DFT results

SnGe3C2 (#156) / r2SCAN-L / density of states N(E) averaged over approximately EF ± 0.2 eV: 0.117 states/eV per atom
RuIr3 (#139) / r2SCAN+D3(BJ)-ATM / density of states N(E) averaged over approximately EF ± 0.2 eV: 0.868 states/eV per atom / Fermi velocity averaged over the Fermi surface: 6.660 10⁵ m/s
PtSb2 (#225) / HSE12s+SOC / density of states N(E) averaged over approximately EF ± 0.2 eV: 0.264 states/eV per atom
AgAuSn8 (#21), +2% biaxial strain parallel to (100), zero out-of-plane strain / r2SCAN+SOC (remark: doubtful) / density of states N(E) averaged over approximately EF ± 0.2 eV: 0.436 states/eV per atom / strain energy: 7.789 meV atom⁻¹
BaAg2Al3 (#191) / optB88-vdW / density of states N(E) averaged over approximately EF ± 0.2 eV: 0.391 states/eV per atom
TiCoCuAl (#47) / DFT-LDA / density of states N(E) averaged over approximately EF ± 0.2 eV: 0.796 states/eV per atom / Fermi velocity averaged over the Fermi surface: 3.287 10⁵ m/s
Sr2Pd3Ge (#166) / r²SCAN / density of states N(E) averaged over approximately EF ± 0.2 eV: 0.417 states/eV per atom / G_Hill: 24.75 GPa / polycrystalline Young's modulus (Hill): 67.62 GPa / elastic constant C11: 134.2 GPa / elastic constant C12: 51.27 GPa / elastic constant C13: 60.90 GPa
Nb2AlC (#166) / r²SCAN / density of states N(E) averaged over approximately EF ± 0.2 eV: 0.562 states/eV per atom / Fermi velocity averaged over the Fermi surface: 4.210 10⁵ m/s
MgHg3RhNi (#12), P = 4 GPa / HSE / density of states N(E) averaged over approximately EF ± 0.2 eV: 0.334 states/eV per atom
gamma′-TiCo3 / WC / density of states N(E) averaged over approximately EF ± 0.2 eV: 1.119 states/eV per atom / Fermi velocity averaged over the Fermi surface: 2.409 10⁵ m/s / spin polarisation near the Fermi level: -77.29 % / largest atomic spin magnetic moment: 1.115 μ_B
HfZr3Pd2 (P4mm), at 4 GPa / r2SCAN+SOC / density of states N(E) averaged over approximately EF ± 0.2 eV: 0.625 states/eV per atom
ReIn (P6/mmm) / LDA (VWN) / density of states N(E) averaged over approximately EF ± 0.2 eV: 0.405 states/eV per atom
TiTe2 (I4/mmm) / rVV10 / density of states N(E) averaged over approximately EF ± 0.2 eV: 1.171 states/eV per atom / spin polarisation near the Fermi level: 83.31 % / largest atomic spin magnetic moment: 1.300 μ_B
MgTaAu2 (#139), lattice fixed to that of MgTaIr2 / r2SCAN+SOC / density of states N(E) averaged over approximately EF ± 0.2 eV: 0.474 states/eV per atom / Fermi velocity averaged over the Fermi surface: 5.474 10⁵ m/s
Zr3MnO (Pm-3m) / PBEsol+U / density of states N(E) averaged over approximately EF ± 0.2 eV: 0.987 states/eV per atom / spin polarisation near the Fermi level: -35.05 % / largest atomic spin magnetic moment: 4.526 μ_B
Hf3ZrO (#221) / r²SCAN / density of states N(E) averaged over approximately EF ± 0.2 eV: 0.641 states/eV per atom / G_Hill: 82.16 GPa / polycrystalline Young's modulus (Hill): 207.0 GPa / elastic constant C11: 220.0 GPa / elastic constant C12: 105.4 GPa / elastic constant C44: 104.6 GPa